| crystal | symmetry | system | functional | remark | result |
|---|---|---|---|---|---|
| clean iridium (111) surface | - | reaction BH3 → BH2* + H* (dissociative adsorption), 1.02 nm² cell | r2SCAN+rVV10 | other bonds change too | change in the product's energy relative to the separated reactants on including ZPE 0.00 eV |
| isolated Rh adatom at an Sn-alloyed B-type step edge on Rh(111) (Sn in alternate edge sites) | - | - | RPBE | the same calculation in r2SCAN+rVV10 missed its lab check on barriers; the adatom is metastable, as it's lower once it enters or rearranges the surface; the saddle is unconfirmed; the added element's arrangement is assumed | barrier for adatom descent by rolling over the step edge, from the upper-edge site 0.614 eV; step-edge (Ehrlich–Schwoebel) barrier for interlayer hopping, descent saddle minus terrace saddle 0.567 eV |
| 2H-WS2 | P63/mmc | N on S's site next to interstitial H, 2H polytype, at the measured lattice, charge 0, atom: S with 3 W at 2.40 to 2.42 Å, 3.1 Å from the defect | PBEsol ΔSCF on r2SCAN geometries | such values missed their lab check, which had only other elements | S 2p BE shift vs. pristine crystal -0.04 eV |
| interstitial oxygen in amorphous indium gallium zinc oxide (In:Ga:Zn = 1:4:1) | - | - | HSE06 (relaxed in HSE06) | a learned potential made the glass; not checked against measurements, and a related check on crystals missed | standard deviation over sites of the effective correlation energy U 0.50 eV |
| initially bare amorphous Al₂O₃ surface after substitution of 2 Cl for each of 0.9 O atoms per nm² | - | reaction O(surface) + 2 HCl(g) → 2 Cl(surface) + H2O(g), 1.11 nm² cell | HSE06//r2SCAN+rVV10 | not checked against measurements; a rebuilt layer, which a real surface needn't reach; one patch of a glass that a learned potential made | mean differential reaction energy over the range from zero to this coverage -1.96 eV |
| O vacancy in the vicinity of the a-In₃GaZn₂O₈/a-Al₂O₃ interface | - | 2.2 Å into the amorphous Al2O3 from interface 1, total charge +1, reaction: H in the O vacancy → the vacancy + H on a nearby anion | r²SCAN | one path at one site in one model; an end point may not be fully relaxed; more than one step, with one saddle converged; the path dips below its start; the reactants have a lower arrangement; the products have a lower arrangement; only H's modes are counted; not checked against measurements | ZPE(TS) − ZPE(initial state), H isotope -0.070 eV; ZPE correction to Ea,fwd with D in place of H -0.049 eV; ΔE_ZPE,rev (H) -0.178 eV; ZPE correction to the reverse activation energy (D) -0.126 eV; zero-point energy correction to the reaction energy, with hydrogen 0.108 eV; change in reaction energy due to zero-point energy, deuterated 0.077 eV |
| the reaction SiCl2OH* → SiClOH* + Cl* on Si-terminated hexagonal MoSi2(10-11) | - | - | RPBE//rev-vdW-DF2 | - | activation energy from the adsorbed reactant 0.47 eV |
| slab model of the orthorhombic Pca21 ZrO₂ (101) surface (free-standing, 12 cation layers) | - | polar axis c, with 3 H2O taken up on each face and 1 × (H⁺ taken off on the positive face and H⁺ added on the negative face) per 37 Å² cell | r2SCAN+rVV10 | not checked against measurements | effective co-ordination number of cation layer 7, counting inwards from the face with positive bound polarisation charge 6.8; effective co-ordination number of cation layer 8, counting inwards from the face with positive bound polarisation charge 6.8; effective co-ordination number of cation layer 9, counting inwards from the face with positive bound polarisation charge 6.8; effective co-ordination number of cation layer 10, counting inwards from the face with positive bound polarisation charge 6.7; effective co-ordination number of cation layer 11, counting inwards from the face with positive bound polarisation charge 6.6; effective co-ordination number of cation layer 12, counting inwards from the face with positive bound polarisation charge 6.4 |